Computed values

compound & system & functional & remark & result \\
\hline
amorphous SiO$_2$ with a surface OH density of 4.1 nm⁻² & band of the antisymmetric C-H stretch of CH3 bonded to N (the highest in wavenumber of 3 such; one mode per cell) at the reacting site after the step O-H* + O-Hf(C5H5)(NMe2)2* → (O)2Hf(C5H5)(NMe2)* + HNMe2 (earlier: HfCp(NMe2)3 binds at O-H and loses NMe2 as HNMe2), lateral cell size 1.5 nm² & rev-vdW-DF2 & not checked against measurements; one small patch, and a learned potential made the glass; the product may have lower forms & infrared intensity (per cell, field normal to the surface) 1.4 km/mol \\
2×1-reconstructed (100) face of silicon with each row consisting of identically oriented NH$_2$–Si–Si–H dimers & band of the symmetric C-H stretch of CH3 bonded to Si (3 modes per cell) at the reacting site after the step N-H* + SiMe3(NMe2) → N-SiMe3* + HNMe2, lateral cell size 1.2 nm² & rev-vdW-DF2 & not checked against measurements; the product may have lower forms & infrared intensity (per cell, field normal to the surface) 3.1 km/mol \\
NH$_2$/NH-terminated β-Si$_3$N$_4$(0001) (6.0 NH$_2$ nm⁻², 6.0 NH nm⁻²) & band of the symmetric N-H stretch of hydrogen-bonded NH2 bonded to two Si (one mode per cell) at the reacting site after the step N-MoF5* + NH3 → N-MoF4(NH2)* + HF (earlier: MoF6 binds at N-H and loses F as HF; one surface proton had also moved), lateral cell size 1.5 nm² & PBEsol & not checked against measurements; the product may have lower forms; rough, from few k-points & infrared intensity (per cell, summed over both in-plane directions) 1200 km/mol \\